First-principles data

According to PET-OMat-S (machine-learned potential), BaAsP2 in P-1 has a compression modulus of 39 GPa.

According to PBEsol, Zn4SeTeS2 in Cm has a compression modulus of 65 GPa.

At the Stillinger-Weber (force field) level, Hg1 Se2 Te1 Zn2 in P3m1 shows a compression modulus of 62 GPa.

According to r²SCAN, RuSnPb in Ima2 has a compression modulus of 115 GPa.

At the PET-OMAD-S (machine-learned potential) level, As1 Bi1 Li2 Mg2 in P-4m2 shows a compression modulus of 38 GPa.

According to MACE-MPA-0 (machine-learned potential), La1 Sn2 Y1 in Pm has a compression modulus of 55 GPa.

At the PBEsol level, Ag3 Pt2 Sc3 in P-62m shows a compression modulus of 111 GPa.

According to SevenNet-0 (machine-learned potential), ordered Mg0.5Cd0.5Zr3 in Cmmm has a compression modulus of 93 GPa.

At the PET-OMat-S (machine-learned potential) level, Al3 Ni1 Sc3 Si2 in P-62m shows a compression modulus of 102 GPa.

At the PET-OMat-S (machine-learned potential) level, Ag2 Hf1 Pt12 Zr1 in I4/mmm shows a compression modulus of 204 GPa.

According to PET-OMat-S (machine-learned potential), Pb3 Se2 Sn2 Te3 in R3m has a compression modulus of 33 GPa.

According to MACE-MPA-0 (machine-learned potential), Ni2 Pd1 Pt1 in R-3m has a compression modulus of 201 GPa.

At the HSE06+D3 level, Br1 H4 Sb1 in P4/nmm (remark: doubtful: the differences between the cells may be largely numerical noise or rounding) shows a compression modulus of 17 GPa.

According to PBEsol, Ag3 Al4 Sr2 Zn1 in P-4m2 has a compression modulus of 65 GPa.

According to r²SCAN, Al1 Au1 Cu3 Ga3 Zr4 in R3m has a compression modulus of 122 GPa.

At the PBEsol level, N1 Ti3 Zn2 in P4132 shows a compression modulus of 166 GPa.

At the LDA level, Cd2 O3 Zn1 in Imm2 shows a compression modulus of 133 GPa.

According to PBEsol, Sr3LaPd4As4 in C2/m has a compression modulus of 79 GPa.

According to PBEsol, Ga7 Ni5 Sc1 in Imm2 has a compression modulus of 143 GPa.

At the MACE-MPA-0 (machine-learned potential) level, N1 Ta1 V1 in Cm shows a compression modulus of 247 GPa.

According to PBEsol, Mo4 Ni1 W1 in P-1 has a compression modulus of 268 GPa.

At the r²SCAN level, Rb2Hg3Sn2S8 in P-1 shows a compression modulus of 16 GPa.

According to SevenNet-0 (machine-learned potential), Pd2 Sb1 Y1 in P63/mmc has a compression modulus of 113 GPa.

According to PBEsol, Mo3CoNi2Si3 in Imm2 has a compression modulus of 205 GPa.